AlTaO4 (P2/c)
functional: DFT-HSE06
theoretical band gap: 5.31 eV